Calculated properties

InGaZnO4 (amorphous), O atom (neighbours Ga at 1.82 Å (which has 4 O), Zn at 1.95 Å (4 O), In at 2.12 Å (6 O); 3.06 Å from the defect) at an O vacancy holding one H (charge -1; as H on metal; the missing O was bonded to 1 In and 3 Ga; nearest metals Ga at 2.0 Å, Ga at 2.2 Å, Ga at 2.5 Å, In at 2.5 Å and In at 2.9 Å); HSE06 on r2SCAN geometries (remark: such values missed their lab check; a learned potential made the glass; metals trap two of the electrons, and in HSE06 such forms are almost never as stable as charge +1); quadrupole coupling C_Q of ¹⁷O: 4.14 MHz; field-gradient asymmetry η: 0.33